r²SCAN gives Pt₃Cd [Cmmm, orthorhombic] a spectral extent of optical hyperbolicity of 0.00 eV and an average interband ε₂ between 800 and 2500 nm of 40. r²SCAN predicts that La₃Zn₃In₂ [Cmcm, orthorhombic] has a spectral extent of optical hyperbolicity of 0.00 eV and an average interband ε₂ between 800 and 2500 nm of 37. r²SCAN gives SrZrPt2Zn2 [P-3m1] a spectral extent of optical hyperbolicity of 0.48 eV and an average interband ε₂ between 800 and 2500 nm of 32. r²SCAN predicts that SrCo3Si2 [P6/mmm] has a spectral extent of optical hyperbolicity of 0.00 eV and an average interband ε₂ between 800 and 2500 nm of 28. r²SCAN predicts that La8AuGa2 [C2/m] has a spectral extent of optical hyperbolicity of 0.00 eV and an average interband ε₂ between 800 and 2500 nm of 53. r²SCAN gives HfCoBC [P4/nmm, tetragonal] a spectral extent of optical hyperbolicity of 0.00 eV and an average interband ε₂ between 800 and 2500 nm of 31. r²SCAN predicts that SrMg2Ag9 [R-3m] has a spectral extent of optical hyperbolicity of 0.00 eV and an average interband ε₂ between 800 and 2500 nm of 41. r²SCAN predicts that Mg₁₄ZnAl [Amm2, orthorhombic] has a spectral extent of optical hyperbolicity of 0.00 eV and an average interband ε₂ between 800 and 2500 nm of 85. r²SCAN predicts that Ti₂TaP₂ [P4/mbm, tetragonal] has a spectral extent of optical hyperbolicity of 0.00 eV and an average interband ε₂ between 800 and 2500 nm of 44. r²SCAN predicts that MgZrAu₂ [P4/mmm, tetragonal] has a spectral extent of optical hyperbolicity of 0.00 eV and an average interband ε₂ between 800 and 2500 nm of 28. r²SCAN gives Sc₃Ag₂In [P4/mmm, tetragonal] a spectral extent of optical hyperbolicity of 0.00 eV and an average interband ε₂ between 800 and 2500 nm of 21. r²SCAN gives Sc2PtAg [P4/mmm] a spectral extent of optical hyperbolicity of 0.00 eV and an average interband ε₂ between 800 and 2500 nm of 13. r²SCAN+rVV10 predicts that La₃BiTe₂ [P3̄m1, trigonal] has a spectral extent of optical hyperbolicity of 0.00 eV and an average interband ε₂ between 800 and 2500 nm of 3.4. r²SCAN gives Mg₈CuAg₂ [C2/m, monoclinic] a spectral extent of optical hyperbolicity of 0.00 eV and an average interband ε₂ between 800 and 2500 nm of 43. r²SCAN predicts that La₂Pd₄Al₃Si [P4̄m2, tetragonal] has a spectral extent of optical hyperbolicity of 0.00 eV and an average interband ε₂ between 800 and 2500 nm of 41. r²SCAN predicts that VFeRh2 [I4/mmm] has a spectral extent of optical hyperbolicity of 0.00 eV and an average interband ε₂ between 800 and 2500 nm of 47. r²SCAN gives CaPt2As2 [P4/nmm] a spectral extent of optical hyperbolicity of 0.00 eV and an average interband ε₂ between 800 and 2500 nm of 33. r²SCAN gives HfZrNbPd [P4mm] a spectral extent of optical hyperbolicity of 0.00 eV and an average interband ε₂ between 800 and 2500 nm of 49. r²SCAN+rVV10 gives Sn3Bi2Sb6 [R-3m] a spectral extent of optical hyperbolicity of 0.00 eV and an average interband ε₂ between 800 and 2500 nm of 110. r²SCAN gives YCu₉Sn₂ [P4/mbm, tetragonal] a spectral extent of optical hyperbolicity of 0.00 eV and an average interband ε₂ between 800 and 2500 nm of 61. r²SCAN gives LaMg₂Sn₂ [I4/mmm, tetragonal] a spectral extent of optical hyperbolicity of 0.00 eV and an average interband ε₂ between 800 and 2500 nm of 23. r²SCAN predicts that Sc₃AlN₂ [P6₃/mmc, hexagonal] has a spectral extent of optical hyperbolicity of 0.28 eV and an average interband ε₂ between 800 and 2500 nm of 16. r²SCAN gives ScGeO [P4/nmm, tetragonal] a spectral extent of optical hyperbolicity of 1.35 eV and an average interband ε₂ between 800 and 2500 nm of 2.2. r²SCAN predicts that ZnIn₆Sn [C2/m, monoclinic] has a spectral extent of optical hyperbolicity of 0.00 eV and an average interband ε₂ between 800 and 2500 nm of 66.